Calculated properties

At the ωB97X-D3(BJ) level, the ZnH(C₂H₅)···AlH₂(C₂H₅) product complex formed by gas-phase ligand exchange between Zn(C₂H₅)₂ and AlH₃ (singlet state) shows an Al–C distance (bond formed in the reaction) of 1.96 Å and a Mayer bond order of the new Al–C bond made by the reaction of 1.04.

At the LAK ΔSCF on r²SCAN geometries level, an O atom (neighbours Ga at 1.83 Å (which has 4 O), Ga at 1.85 Å (4 O), In at 2.30 Å (3 O); 2.96 Å from the defect) at an O vacancy holding one H (charge -1; as H on metal; the missing O was bonded to 2 In and 1 Zn; nearest metals In at 1.9 Å, In at 2.0 Å, In at 2.6 Å, Ga at 3.2 Å and Ga at 3.3 Å) in amorphous InGaZnO₄ quenched at 270 K/ps (remark: not checked against measurements; a learned potential made the glass; metals trap two of the electrons, and in HSE06 such forms are almost never as stable as charge +1; includes a lasting rearrangement of the glass; without the cell's charged background, about 0.2 eV higher per unit of positive charge) shows an O 1s core-level binding energy shift relative to the O average in the defect-free film of 0.30 eV.

According to RPBE//rev-vdW-DF2, acac(ads) + CH₃OH(ads) → Hacac(ads) + CH₃O(ads) on Rh(111) (Hacac: acetylacetone (enol), acac: acetylacetonate) (remark: not checked against measurements) has a reaction energy at infinite separation of the adsorbed species of 0.11 eV.

According to ωB97M-V//ωB97X-D3(BJ), the gas-phase dissociation WOF4(OMe2)⁻ → WOF3(OMe2) + F⁻ (remark: not checked against measurements) has a 0 K dissociation energy of 3.63 eV.

At the ωB97M-V//ωB97X-D3(BJ) level, the gas-phase dissociation HfPh(OMe)3⁻ → Hf(OMe)3 + Ph⁻ (remark: not checked against measurements; the ion is at best metastable) shows a 0 K dissociation energy of 2.32 eV.

According to RPBE on rescaled r²SCAN geometries, a freestanding 1.29 nm thick membrane with (100) surface orientation, made of nickel monoaluminide (NiAl) in Pm3̄m (9-atomic-layer slab, Al termination on both surfaces, ordered H overlayer adsorbed on the upper one at a coverage of 6.1 atoms/nm², 300 K, current ∥ [011]) (remark: not checked against measurements) has a ballistic conductance per unit width G/W of 15.0 G₀/nm, an area-specific ballistic conductance G_bal/A of 0.884 ×10¹⁵ S/m², a per-area ballistic conductance ratio (G/A)/(G/A)_bulk of 0.886, a (σ/τ)/(σ/τ)_bulk at equal constant τ of 0.776 and a ballistic conductance normalized to the clean-film value in the same crystallographic direction of 0.917.

According to optB88-vdW//rev-vdW-DF2, the dissociation of adsorbed Hacac into adsorbed acac and H on Cu(111) (Hacac: acetylacetone (enol), acac: acetylacetonate) (remark: the same calculation in rev-vdW-DF2 missed its lab check) has an energy barrier for the surface reaction from the adsorbed initial state of 1.09 eV and an apparent activation energy relative to the gas-phase reactant of 0.36 eV.

At the r²SCAN ΔSCF on r²SCAN+rVV10 geometries level, a Si atom (bonded to 4 O) of intact adsorbed Si(OEt)4 on Ru(0001), with a quarter layer of O in hcp hollows (2×2) (coverage 0.99 per nm²) (remark: its lab check passed, but had no case like this; the hole is probably overscreened in this small cell) shows a Si 2p3/2 BE (vs. E_F, one-point calibration to experiment) of 102.89 eV.